When a Ru atom (in a molecule with no bond to the surface; bonded to 10 C) of intact adsorbed (benzene)(1,3-cyclohexadiene)ruthenium on α-cristobalite SiO2(101) with 4.9 single silanols per nm² (coverage 0.61 per nm²) is calculated with r2SCAN ΔSCF on r2SCAN+rVV10 geometries (remark: not checked against measurements; less sure for a transition metal in a compound), the core-level Ru 3d5/2 binding-energy shift (relative to Ru bonded to 10 C in gaseous Ru(C6H6)(chd)) is 0.17 eV, the initial-state part of the Ru 3d5/2 shift (relative to Ru bonded to 10 C in gaseous Ru(C6H6)(chd)) is 0.75 eV and the final-state (screening) part of the Ru 3d5/2 shift (relative to Ru bonded to 10 C in gaseous Ru(C6H6)(chd)) is -0.58 eV. We ran r2SCAN molecular dynamics on a recoil event initiated on the hafnium sublattice of hafnium(IV) oxide (monoclinic baddeleyite structure, axes a < b < c, β = 99°, bonded to 7 O, 192-atom cell at 0 K, kicked about 3° off [100], 33° from pointing at a bonded neighbour, on a line that passes 1.1 Å from the O atom 1.7 Å ahead) (remark: not checked against measurements) and found that its energy stored in the relaxed damage (after a recoil of 14.3 eV) is 2.84 eV. When an O atom (bonded to 2 In, 1 Ga and 1 Zn; 3.32 Å from the defect) at interstitial H (charge -1; as H on metal; nearest metals In at 1.8 Å, Ga at 2.1 Å, Ga at 2.6 Å, Ga at 2.8 Å and Ga at 2.8 Å) in amorphous InGaZnO4 cooled from the melt at 3 K/ps is calculated with r²SCAN (remark: not checked against measurements; a learned potential made the glass; usually not the lowest form at this charge; includes a lasting rearrangement of the glass; without the cell's charged background, about 0.2 eV higher per unit of positive charge; with the core hole its sign may differ), the initial-state O 1s binding-energy shift (relative to its element's mean in the defect-free film) is 0.67 eV and the initial-state O 1s binding-energy shift (relative to the same atom without the defect) is -0.01 eV. When the band of the symmetric Si-H stretch of SiH3 bonded to Ge (one mode per cell) at the reacting site after the step SiH4(g) → SiH3* + H* (at the two atoms of one dimer (bare Ge and bare Ge)) on (2×1) Si(001) with H termination everywhere else (cell area 2.4 nm²) is calculated with r2SCAN+rVV10 (remark: not checked against measurements; this method's intensities are noisy on Si and Ge, and weak ones by twofold or more; the product may have lower forms), the infrared intensity (per cell, field normal to the surface) is 31 km/mol. When an O atom (bonded to C, and to Ru of the surface) of intact adsorbed EtCOOH on bare Ru(0001) (coverage 0.99 per nm²) is calculated with RPBE ΔSCF on r2SCAN+rVV10 geometries (remark: not checked against measurements), the core-level O 1s binding-energy shift (relative to O bonded to C in gaseous EtCOOH, after adding the adsorbate-free surface's work function) is -0.92 eV. We ran one-shot HSE06 on r2SCAN+rVV10 orbitals and geometries on a free-standing (111) slab of monoclinic (P21/c) ZrO2 with 3 cation layers (per face and per 49 Å² cell: 4 O exchanged, each for 2 F) (remark: not checked against measurements) and found that its surface energy (mean of both faces, relative to the crystal and free HF and H2O at 0 K) is -0.75 J/m², its energy relative to the bulk monoclinic (P21/c) phase and free HF and H2O at 0 K is -387.4 meV per cation, its energy change from the bare film (per O replaced by 2 F, taking up HF and giving off H2O, negative if favorable) is -1.528 eV and its change in ionisation energy from the bare film (from the bulk band edge, mean of both faces) is 2.37 eV. When a Mo self-adatom on Mo(110) with 25 at.% Cu in the outermost layer is calculated with PBEsol (remark: the same calculation in r2SCAN+rVV10 missed its lab check on metal adatoms; the added element's arrangement is assumed), the adsorption energy from the free atom (negative if bound) is -5.801 eV.